{"formula": "CoAl3", "sg": "Pm-3m", "case": "ε_[111] = -1.5%, uniaxial", "xc": "DFT (PBE)", "DOS within ~0.2 eV of E_F [states/eV per atom]": 0.367, "E_strained − E_unstrained [meV atom⁻¹]": 1.841, "uniaxial tensile stress (negative in compression) [GPa]": -2.923}
{"formula": "GaVSn2", "sg": "R3m", "case": "on the lattice of GaVGe2", "xc": "rev-vdW-DF2", "DOS within ~0.2 eV of E_F [states/eV per atom]": 0.726, "mean carrier speed at the Fermi energy [10⁵ m/s]": 4.296}
{"formula": "MgZr2N3I", "sg": "P4/mmm", "xc": "BLYP", "DOS within ~0.2 eV of E_F [states/eV per atom]": 0.245}
{"formula": "Ni2SeTe", "case": "freestanding sheet, uniaxial Δa/a_0 = +2.4% at fixed transverse dimensions, with a the shortest lattice vector", "xc": "DFT (PBE)", "DOS within ~0.2 eV of E_F [states/eV per atom]": 0.979, "E_strained − E_unstrained [meV atom⁻¹]": 2.628, "uniaxial stress (tension positive) [N/m]": 1.091}
{"formula": "SbTe3", "sg": "R3m", "case": "2 GPa", "xc": "DFT (PBE)", "DOS within ~0.2 eV of E_F [states/eV per atom]": 0.614, "mean carrier speed at the Fermi energy [10⁵ m/s]": 8.012}
{"formula": "WAsI", "sg": "P-6m2", "xc": "rev-vdW-DF2", "DOS within ~0.2 eV of E_F [states/eV per atom]": 0.882}
{"formula": "SnHgSeTe", "sg": "R3m", "xc": "vdW-DF-cx", "DOS within ~0.2 eV of E_F [states/eV per atom]": 0.430, "mean carrier speed at the Fermi energy [10⁵ m/s]": 6.928}
{"formula": "TaVC2", "sg": "P4/mmm", "xc": "DFT (r2SCAN)", "DOS within ~0.2 eV of E_F [states/eV per atom]": 0.476, "mean carrier speed at the Fermi energy [10⁵ m/s]": 5.490}